DFT results

formula & space group & case & theory & remark & result & measured \\
\hline
tetragonal Ba$_2$ScBiO$_6$ (barium scandium bismuth oxide) & P4/mmm, tetragonal & - & PBE & - & lowest optical phonon at the zone centre (negative if imaginary) 75.85 cm⁻¹ & - \\
alpha-zirconium & - & +2.25% shear deformation between [0001] and [1$\bar{1}$00] & CHGNet 0.3.0 (machine-learned potential) & - & lowest optical phonon at the zone centre (negative if imaginary) 43.30 cm⁻¹ & - \\
hexagonal Mo$_2$TiN$_3$ (molybdenum titanium nitride) & P$\bar{6}$m2, hexagonal & - & PET-OMat-S (machine-learned potential) & - & lowest optical phonon at the zone centre (negative if imaginary) 133.4 cm⁻¹ & - \\
Sc2ZnSiO6 & P-6m2 & - & MACE-MPA-0 (machine-learned potential) & - & lowest optical phonon at the zone centre (negative if imaginary) -103.6 cm⁻¹ & - \\
anti-CdCl2-type caesium oxide & - & - & PBEsol & - & lowest optical phonon at the zone centre (negative if imaginary) 51.49 cm⁻¹; mean electronic relative permittivity 4.666; long-wavelength refractive index (mean over directions) 2.160 & - \\
orthorhombic Sr$_2$ZrTiO$_6$ (strontium zirconium titanium oxide) & Amm2, orthorhombic & - & SevenNet-l3i5+D3(BJ) (machine-learned potential) & - & lowest optical phonon at the zone centre (negative if imaginary) 68.39 cm⁻¹ & - \\
rock-salt aluminum nitride & - & (110)-plane biaxial strain: -4.5% & LAK & - & lowest optical phonon at the zone centre (negative if imaginary) 519.6 cm⁻¹ & - \\
rutile (titania) & - & uniaxial [110] strain of +4.5%, laterally clamped & PBEsol & - & lowest optical phonon at the zone centre (negative if imaginary) -233.5 cm⁻¹; mean electronic relative permittivity 7.925; long-wavelength refractive index (mean over directions) 2.815 & unstrained TiO2 (rutile, P42/mnm): electronic permittivity 7.37 (weighted mean over directions), refractive index 2.584 (at 618 nm) \\
MoSi2-type Hf2Cu & I4/mmm & - & PBE & doubtful: differences from other cells or methods may come from unequal k-meshes, smearings or other settings & lowest optical phonon at the zone centre (negative if imaginary) 123.0 cm⁻¹ & - \\
rhombohedral ordered AlAs$_{0.5}$P$_{0.5}$ & R3m, rhombohedral & - & PBE+D3 & - & lowest optical phonon at the zone centre (negative if imaginary) 87.97 cm⁻¹ & - \\
Ni4SiGe3 & Cm & - & MACE-MPA-0 (machine-learned potential) & - & lowest optical phonon at the zone centre (negative if imaginary) 90.05 cm⁻¹ & - \\
trigonal ScInAlN$_3$ (scandium indium aluminum nitride) & P3m1, trigonal & - & MACE-MPA-0+D3(BJ) (machine-learned potential) & - & lowest optical phonon at the zone centre (negative if imaginary) 127.9 cm⁻¹ & - \\
CdCl2 & - & sheet, +3% uniaxial strain in its plane, at right angles to a shortest lattice vector, other dimensions held & PBE & - & lowest optical phonon at the zone centre (negative if imaginary) 112.8 cm⁻¹ & - \\
rhombohedral AuC$_2$N$_2$Na & R$\bar{3}$, rhombohedral & - & SevenNet-0 (machine-learned potential) & - & lowest optical phonon at the zone centre (negative if imaginary) 24.30 cm⁻¹ & - \\
monoclinic C$_3$O$_8$W & C2, monoclinic & - & LDA & - & lowest optical phonon at the zone centre (negative if imaginary) 133.5 cm⁻¹ & - \\
InScO3 & P63/mmc & - & PET-OMat-S (machine-learned potential) & - & lowest optical phonon at the zone centre (negative if imaginary) 68.76 cm⁻¹ & - \\
trigonal Cd$_3$MgZn$_2$O$_6$ (cadmium magnesium zinc oxide) & P31m, trigonal & [11$\bar{2}$0] axis strained uniaxially by -1% & PBEsol & - & lowest optical phonon at the zone centre (negative if imaginary) 67.36 cm⁻¹ & - \\
cubic Cd$_2$MnO$_6$Si & Fm$\bar{3}$m, cubic & - & MACE-MPA-0 (machine-learned potential) & not the ground state & lowest optical phonon at the zone centre (negative if imaginary) -280.0 cm⁻¹ & - \\
Na2MgSn & P63/mmc & +3% biaxial strain in the (0001) plane & PET-OMat-S (machine-learned potential) & - & lowest optical phonon at the zone centre (negative if imaginary) 44.26 cm⁻¹ & - \\
hexagonal actinium nitride & P6$_3$mc, hexagonal & (0001)-plane biaxial strain: +0.75% & r²SCAN & - & lowest optical phonon at the zone centre (negative if imaginary) 67.69 cm⁻¹ & - \\
cubic Laves phase LaNi$_2$ & - & - & r²SCAN & - & lowest optical phonon at the zone centre (negative if imaginary) 99.50 cm⁻¹ & - \\
trigonal Cs$_4$RhCuC$_4$ (cesium rhodium copper carbide) & P$\bar{3}$m1, trigonal & - & PET-OMat-S (machine-learned potential) & - & lowest optical phonon at the zone centre (negative if imaginary) 35.89 cm⁻¹ & - \\
AlMoN2 & P-3m1 & - & PBEsol & - & lowest optical phonon at the zone centre (negative if imaginary) 238.0 cm⁻¹ & - \\
rhombohedral gallium(II) sulfide & R$\bar{3}$m, rhombohedral & - & SevenNet-0+D3(BJ) (machine-learned potential) & - & lowest optical phonon at the zone centre (negative if imaginary) 51.45 cm⁻¹ & - \\